DFT results

1. CsRh3O6 (#81): r²SCAN G 30 GPa, Young's modulus 82 GPa
2. ThCr2Si2-type SmCo2Si2: r²SCAN G 104 GPa, Young's modulus 253 GPa
3. V7Ir (#139): r²SCAN G 71 GPa, Young's modulus 193 GPa
4. Ti2CuZnGe2 (#31): r²SCAN G 63 GPa, Young's modulus 164 GPa
5. In2Mo4N3 (#187): r²SCAN G 114 GPa, Young's modulus 288 GPa
6. InTa3S6 (#189): r²SCAN G 25 GPa, Young's modulus 62 GPa
7. Sc2HfAl2C4 (R-3m): r²SCAN G 139 GPa, Young's modulus 331 GPa
8. chalcopyrite CuAlS2 (I-42d): r2SCAN+rVV10 G 38 GPa, Young's modulus 100 GPa
9. Ca4AlSi3 (#44): GGA-PBEsol G 37 GPa, Young's modulus 89 GPa
10. ordered SrTe0.4S0.6 (#166): r2SCAN+rVV10 G 30 GPa, Young's modulus 74 GPa
11. ordered Hf0.75Zr0.25C (#221): r²SCAN G 189 GPa, Young's modulus 449 GPa
12. NaBiTeS (#160): r2SCAN+rVV10 G 22 GPa, Young's modulus 56 GPa